Simulation summary

solid Ir(C5Me5)(cod) (molecular crystal, sp. gr. P21/c, Z(primitive) = 4, assumed isotypic with the Co analogue) was studied in rev-vdW-DF2, where its lowest zone-center optical phonon frequency equals 30 cm⁻¹.